Simulation summary

β-Si₃N₄ in P6₃/m / DFT (PBEsol) / εs 8.2 [experiment: static permittivity 7.9 (β, ceramic, 298 K)]
As1 Be1 Na1 in P6₃/mmc, +2% biaxial strain in the (10-10) plane / r2SCAN meta-GGA / εs 11.4